DFT results

Formula	Symmetry	Method	Mean atomic volume [Å^3/atom]
Nb2VSe4	#12	r²SCAN	20